Simulation summary

Within derived from HSE06, and from the study of doping limits (r²SCAN, against HSE06's band edges), Y2MgSe4 spinel is found to have an energy span from the hole-doping limit to the electron-doping limit of 2.56 eV. cubic Zr2TcRu [Fm-3m, #225] was studied in r2SCAN meta-GGA, where its elongation of the Wulff shape equals 1, its flatness of the minimum-surface-energy crystal shape equals 1, its weighted surface energy of the Wulff shape equals 2.552 J/m2, its formation energy ΔEf for a 5 nm crystallite equals -0.252 eV atom⁻¹ and its degree of sphericity of the equilibrium crystal habit equals 0.98. Within HSE06 hybrid DFT, monoclinic Sr7W4O19 [C2/m, #12] is found to have a volume per atom of 13.3 Å³/atom. Within r2SCAN meta-GGA, a (331) slab of Heusler ScPt2Sn is found to have an electron work function of 4.34 eV. monoclinic CrICl2 [C2/m, #12] was studied in rev-vdW-DF2, where its formation energy equals -1.00 eV atom⁻¹. When CrICl2 (phase not stated) is measured, the formation enthalpy is -1.08 eV/atom (298 K). Within r2SCAN meta-GGA, La3Co2Al3 [Cmcm] is found to have a crystal density of 5.80 g/cc, a formation energy with respect to competing phases of 118 meV/atom, a cohesive energy of 4.28 eV atom⁻¹ and a DOS at EF of 0.55 per eV per atom. hexagonal Nb2Be3Al [P63/mmc, #194] was studied in r2SCAN meta-GGA, where its compression modulus equals 160 GPa. orthorhombic HoNiGe [Pnma, #62] was studied in r2SCAN meta-GGA (remark: 4f moments left out), where its magnetic moment equals 0.00 μ_B/atom. Within r2SCAN meta-GGA, monoclinic Pd4AgAl [C2/m, #12] is found to have a calculated band-gap energy of 0.00 eV. Within r²SCAN+rVV10, monoclinic BiAuW2O8 [C2/m, #12] is found to have a CB to CB+1 separation ΔE at the CBM k-point of 0.24 eV, a smallest energy separation to the next band among states near the valence band maximum of 0.06 eV, an effective hole mass mh* along the direction of smallest mass of 1.21 m_e, a maximum eigenvalue of the hole effective-mass tensor of 10.3 m_e, a depth of the highest opposite-spin valence state below the valence band maximum of 0.00 eV and a separation ΔE between the top valence band and the next lower band at the hole band edge of 0.11 eV. hexagonal Y3Tl [P63/mmc, #194] was studied in r2SCAN meta-GGA, where its largest local moment equals 0.41 Bohr magnetons, its μ_0M_s equals 0.19 T, its abs(P(EF)) equals 80 % and its energy by which FM order is favored over the best competing order equals 14 meV per magnetic atom. Within r2SCAN meta-GGA, a (001) slab of orthorhombic Hf4BN2 [Cmcm, #63] is found to have a surface formation energy of 2.27 J/m2. Within r2SCAN meta-GGA, a (010) slab of triclinic IrP3O9 [P-1, #2] (remark: may be polar) is found to have a surface formation energy of 1.03 J/m2. PbMgF6 [R-3] was studied in r²SCAN+rVV10, where its formation energy equals -2.79 eV atom⁻¹. KLaPdO3 [Immm] was studied in r2SCAN meta-GGA (remark: without LO-TO splitting), where its maximum zone-center phonon frequency (no LO-TO splitting) equals 610 cm^-1. cubic AuBe2 [Fd-3m, #227] was studied in r²SCAN+rVV10, where its formation energy equals -0.12 eV atom⁻¹. Within HSE06 hybrid DFT, Ag2Ga2Te3S [C2] is found to have a calculated minimum direct energy gap of 1.44 eV and a calculated fundamental gap including spin–orbit effects of 1.29 eV. Within r²SCAN+rVV10, monoclinic Sc5HfC4 [C2/m, #12] is found to have a volume per atom of 15.4 Å³/atom. Within band alignment in G0W0 (on r²SCAN's bands), the (11-1) surface of WSb2O6 [C2/m] (remark: a learned potential puts a cut that couldn't be used 0.06 J/m² lower; the crystal distorts in a learned potential) is found to have a quasiparticle ionisation energy (IE) from G_0W_0 of 7.14 eV and an EA (G0W0, most stable surface) of 4.06 eV. Within r²SCAN, against HSE06's band edges, the silver interstitial in rhombohedral Sc3IrO6 [R-3, #148] is found to have a position of the defect's donor level below E_CBM of 2.50 eV, an EA − EV of 1.38 eV and a trap depth of the deepest defect level, relative to the nearest band edge of 1.48 eV. Within r2SCAN meta-GGA, monoclinic Na2SnTeO6 [P21/c, #14] is found to have an electron DOS mass of 0.49 m_e, a hole DOS mass of 7.78 m_e, a minimum interband spacing to the next-higher band over near-edge electron states of 2.45 eV, a minimum directional electron effective mass of 0.45 m_e, an effective electron mass mn* in the direction of largest mass of 0.55 m_e and a magnitude of the exchange splitting of the conduction band edge of 0.00 eV. Within r²SCAN+rVV10, monoclinic Bi24WSb7Te48 [Cm, #8] is found to have a formation energy of -0.16 eV atom⁻¹. Within r²SCAN+rVV10, orthorhombic Ba3Ag4Sn4 [Immm, #71] is found to have a formation energy of -0.51 eV atom⁻¹. Within r²SCAN+rVV10, rhombohedral Pt3CuAs8 [R-3, #148] is found to have a compression modulus of 138 GPa.